Calculated properties

Formula; Functional; E_ads(Cl) (MLIP relaxation and energy) [eV]; Energy of adsorption of OH from a machine-learning force field (MLFF) at the MLFF-relaxed geometry [eV]; ΔE_Cl* − ΔE_OH* (ML potential, structure optimized with the same potential) [eV]
Heusler Cu₂InTi(110) slab; learned potential, on a structure that it relaxed and DFT didn't; -2.12; -1.30; -0.81